compound  symmetry  system  functional  computed largest spacing between adjacent energy levels near the Fermi level [eV]  computed HOMO-LUMO gap [eV]
LiAgBi2Se4  P2/m  neutral Bi vacancy (site 2 of 2), 32-atom cell  GGA-PBEsol  0.232  0.000